| compound | case | theory | average niobium–nitrogen bond length [Å] | closest intermolecular H···H contact [Å] | closest approach of carbon and hydrogen atoms in different molecules [Å] | closest intermolecular C···C contact [Å] |
|---|---|---|---|---|---|---|
| solid Nb(C9H20N3)(NMe2)4 (C9H20N3 has SMILES CCN=C([N-]C(C)(C)C)N(C)C) | molecular solid, space group: P21/c, formula units per primitive cell: 4, packing: hypothetical, from the Ta analog | rev-vdW-DF2 | 2.128 | 2.17 | 2.84 | 3.52 |